Computed values

| Formula | Space group | Case | Functional | Result | measured |
|---|---|---|---|---|---|
| cubic TcMn15N16 | Im-3m | - | r2SCAN meta-GGA | formation energy from the elements -0.53 eV/atom | - |
| monoclinic ZrMg2O4 | C2/m | - | an optimally tuned hybrid (PBE-based, with a spin-orbit correction) | calculated E_g^dir − E_g (optimally tuned hybrid) 0.00 eV | - |
| monoclinic Ni(HCO3)2 | P21/c | neutral vacancy on the O sublattice, O-rich regime | r2SCAN+U | energy of formation 2.98 eV | - |
| LaCu3 | Immm | - | r2SCAN+rVV10 | net spin moment 0.00 μB per atom | - |
| tetragonal CoMn4CSb4 | I4/m | - | r2SCAN meta-GGA | net spin moment 1.46 μB per atom | - |
| trigonal SnLa2O | P3121 | - | r2SCAN meta-GGA | D_calc 5.67 g/cm³; energy above the lowest-energy combination of other phases 57 meV per atom; atomisation energy per atom 5.52 eV/atom | - |
| monoclinic NiSr2Si2 | C2/m | - | r2SCAN meta-GGA | atomic volume 25.1 Å^3/atom | - |
| cubic Zn8TeSe7 | F-43m | - | r2SCAN meta-GGA | shear modulus 29 GPa; elastic modulus 76 GPa | - |
| La3Y2Hf5N10 | R3m | - | r2SCAN meta-GGA | net spin moment 0.00 μB per atom | - |
| tetragonal Sn2BiLi3O8 | P43212 | - | HSE06 hybrid DFT | calculated min. direct gap 3.33 eV | - |
| monoclinic Sn2HfO4 | P21/c | - | r2SCAN+rVV10 | atomic volume 14.7 Å^3/atom | - |
| Mg3WO6 | R3 | - | r2SCAN meta-GGA | atomic volume 10.5 Å^3/atom | - |
| tetragonal AlNi4Ti2Ge | P4/mmm | - | r2SCAN meta-GGA | atomic volume 12.4 Å^3/atom | - |
| orthorhombic InBa2LiTe3 | Cmce | - | r2SCAN meta-GGA | calculated min. direct gap 1.19 eV; calculated band-gap energy (incl. SOC) 0.64 eV | - |
| Pd6Ge2Bi | Pnma | - | r2SCAN+rVV10 | shear modulus 31 GPa; elastic modulus 85 GPa | - |
| rhombohedral Ga4SeS3 | R3m | - | r2SCAN meta-GGA | calculated band-gap energy 2.01 eV | - |
| Mn2Co8Ir10B | R3m | - | r2SCAN meta-GGA | largest local moment 3.37 μB; saturation magnetization 0.00 T; magnitude of the spin polarisation P at the Fermi energy 0.00 %; energy gain of the FM state over the most stable alternative spin configuration -43 meV per magnetic atom | - |
| monoclinic NbHfO3N | P21 | (001) slab | r2SCAN meta-GGA | surface energy per unit area 1.53 J m-2 | - |
| δ-CaTeO3 | - | - | HSE06 hybrid DFT | calculated band-gap energy 4.80 eV | - |
| hexagonal ZrBaP2 | P63/mmc | - | r2SCAN meta-GGA | formation energy from the elements -1.37 eV/atom | - |
| alpha-quartz SiO2 | P3121 | - | r2SCAN meta-GGA | electronic contribution to the dielectric constant from r2SCAN 2.38 | electronic permittivity = 2.4 (α-quartz) |
| tetragonal Ni12TaGe3 | P4/mmm | C interstitial defect | r2SCAN meta-GGA | E_b of one added C atom -1.66 eV; ΔV on adding one C atom 9.2 Å^3; change in total magnetic moment of the cell on adding one C atom 0.00 μB | - |
| orthorhombic BiPbO2Cl | Cmcm | - | the study of doping limits (r2SCAN, against HSE06's band edges) | Fermi-level limit for hole doping, measured upward from the top of the valence band 1.18 eV; n-type pinning energy below the CBM 0.29 eV | - |
| rhombohedral Zn3CuMg2 | R-3m | (11-20) slab | r2SCAN meta-GGA | surface energy per unit area 1.27 J m-2 | - |
| TlIn3P4S16 | P-4 | - | HSE06+D3 | net spin moment 0.00 μB per atom | - |
| tetragonal Nb5Ru3O16 | P-421m | (103) slab | r2SCAN meta-GGA | surface energy per unit area 1.53 J m-2 | - |
| cubic Au3Y3Sb4 | I-43d | - | r2SCAN meta-GGA | calculated band-gap energy 0.78 eV | - |
| rhombohedral Cu2ZrScAs3 | R3m | - | r2SCAN meta-GGA | atomic volume 18.1 Å^3/atom | - |
| Zr10ON10 | R3m | - | r2SCAN meta-GGA | atomic volume 12.1 Å^3/atom | - |
| trigonal Au2Ti3B4 | P-3m1 | (0001) slab | r2SCAN meta-GGA | non-dissociative H2O adsorption energy with the r2SCAN functional -0.26 eV | - |
| Ce3Sc2N6 | C2/m | - | a learned potential, on a structure that the potential relaxed and DFT didn't | V_MLIP (MLIP-relaxed geometry, not DFT-relaxed) 15.05 Å^3/atom; E_f (MLIP energy and geometry, not DFT-relaxed) -1.459 eV/atom; MLIP energy above competing phases (MLIP-relaxed structure, no DFT relaxation) 255 meV per atom | - |
| LaSn | Pnma | - | r2SCAN meta-GGA | calculated band-gap energy 0.00 eV | - |